Calculated properties

Calculations on a C atom (bonded to H and 2 C; one of 3 alike) of intact adsorbed benzene on adsorbate-free Ru(0001) (adsorbed at an areal density of 0.99/nm²) with RPBE ΔSCF on r²SCAN+rVV10 geometries (remark: its lab check passed, but had no case like this) yield a C 1s core-electron binding energy (CEBE) from EF on a scale anchored to one measured line of 284.50 eV.